tetragonal Mo5Al3 (space group #140) was studied in optB88-vdW (remark: doubtful: it includes the strain energy of another functional's geometry), where its formation enthalpy equals -0.1 eV per atom. Within PBEsol, a (110)-oriented film of Ta5W4Ru (about 9 Å thick, with Ni for the outermost Ru) is found to have a calculated energy gap of 0.0 eV.